Calculated properties

| compound | symmetry | method | result |
|---|---|---|---|
| Ir2RuCr | P4/mmm, No. 123 | DFT-r2SCAN | magnetic moment 0.22 μB/atom |
| Sm(SO4)(OH) (samarium hydroxysulfate) | P21/c, No. 14 | DFT-r2SCAN | mean Bader charge (Sm) 2.35 e; mean Bader charge (H) 0.59 e; mean Bader charge (S) 4.12 e; mean Bader charge (O) -1.41 e |
| Sn2In9Ba3 | Immm, No. 71 | DFT-r2SCAN | resistivity times mean free path along worst axis 26.5 ×10⁻¹⁶ Ω m² |
| HfRuPt2 | P4/mmm | DFT-r2SCAN | reflectance (450 nm) 55 %; reflectance (550 nm) 48 %; reflectance (633 nm) 48 %; reflectance (650 nm) 48 % |